Simulation summary

When orthorhombic Al₂B₂N₂AsP in Pmm2 is calculated with DFT-HSE06 (remark: doubtful: it includes the strain energy of another functional's geometry), the mixing enthalpy with respect to P6̄m2 AlBNAs and P6̄m2 AlBNP is -4.106 meV atom⁻¹.